{"compound": "beta-silicon nitride", "space_group": "P6₃/m, No. 176", "system": "C_{N}–Vac_{N} center, charge -1, spin 1/2, on the N site with 3 Si at a mean 1.73 Å and the N site with 3 Si at a mean 1.74 Å, about Cs symmetry, nucleus: N with 3 Si at 1.72 to 1.78 Å, 4.55 Å from the atom with the most spin", "method": "r²SCAN on HSE06 geometries", "remark": "in a test radical the isotropic part was over 25% off the all-electron value", "a_iso(¹⁴N) [MHz]": 19.7, "nitrogen-14 anisotropic hyperfine parameter (A∥ − a)/2 [MHz]": 2.72}